DFT results

r2SCAN with spin-orbit coupling predicts that RuSbTa in F-43m, No. 216 has an overall proportion of CBM spin polarization along one axis from r2SCAN of 33 % and a valley splitting energy at the top of the valence band with the r2SCAN meta-GGA of 0.000 meV.
r2SCAN with spin-orbit coupling predicts that ordered Mg0.5Cd0.5Te in R3m, No. 160 has an overall proportion of CBM spin polarization along one axis from r2SCAN of 50 % and a valley splitting energy at the top of the valence band with the r2SCAN meta-GGA of 0.000 meV.
r2SCAN with spin-orbit coupling gives ordered Mg0.25Zn0.75Te in I-42m, No. 121 an overall proportion of CBM spin polarization along one axis from r2SCAN of 50 % and a valley splitting energy at the top of the valence band with the r2SCAN meta-GGA of 0.000 meV.
r2SCAN with spin-orbit coupling predicts that BiLaO2Se in I4mm, No. 107 has an overall proportion of CBM spin polarization along one axis from r2SCAN of 50 % and a valley splitting energy at the top of the valence band with the r2SCAN meta-GGA of 0.000 meV.
r2SCAN with spin-orbit coupling gives BiCs3Pb3 in R3c, No. 161 an overall proportion of CBM spin polarization along one axis from r2SCAN of 50 % and a valley splitting energy at the top of the valence band with the r2SCAN meta-GGA of 0.000 meV.
r2SCAN with spin-orbit coupling gives half-Heusler HfRhSb an overall proportion of CBM spin polarization along one axis from r2SCAN of 33 % and a valley splitting energy at the top of the valence band with the r2SCAN meta-GGA of 0.000 meV.
r2SCAN with spin-orbit coupling predicts that Y2CuTe3Cl in P3m1 has an overall proportion of CBM spin polarization along one axis from r2SCAN of 45 % and a valley splitting energy at the top of the valence band with the r2SCAN meta-GGA of 0.000 meV.
r2SCAN with spin-orbit coupling gives Bi2Li3Lu in I-42d, No. 122 an overall proportion of CBM spin polarization along one axis from r2SCAN of 50 % and a valley splitting energy at the top of the valence band with the r2SCAN meta-GGA of 0.000 meV.
r2SCAN with spin-orbit coupling predicts that CsS3Ta in P2_12_12_1, No. 19 has an overall proportion of CBM spin polarization along one axis from r2SCAN of 91 % and a valley splitting energy at the top of the valence band with the r2SCAN meta-GGA of 0.000 meV.
r2SCAN with spin-orbit coupling gives Rb2AuSn in P-4m2 an overall proportion of CBM spin polarization along one axis from r2SCAN of 50 % and a valley splitting energy at the top of the valence band with the r2SCAN meta-GGA of 0.000 meV.